amorphous InGaZnO4, Ga atom (bonded to 4 O; 3.80 Å from the defect) at an O vacancy (charge +2; the missing O was bonded to 2 Ga and 1 Zn; nearest metals Ga at 1.6 Å, Zn at 1.9 Å, Zn at 2.5 Å, Ga at 2.8 Å and Zn at 3.1 Å) by HSE06 on r2SCAN geometries (remark: such values missed their lab check; a learned potential made the glass; includes a lasting rearrangement of the glass) → NQCC C_Q for Ga-71 15.2 MHz
amorphous In-Ga-Zn-O (In:Ga:Zn = 4:1:1), Ga atom (bonded to 4 O; 3.23 Å from the defect) at interstitial H (charge -1; as a hydroxyl; nearest metals In at 2.4 Å, Zn at 2.6 Å, In at 2.8 Å, In at 2.8 Å and In at 3.1 Å) by LAK on r2SCAN geometries (remark: such values missed their lab check; a learned potential made the glass; metals trap two of the electrons, and in HSE06 such forms are almost never as stable as charge +1; includes a lasting rearrangement of the glass) → NQCC C_Q for Ga-71 18.2 MHz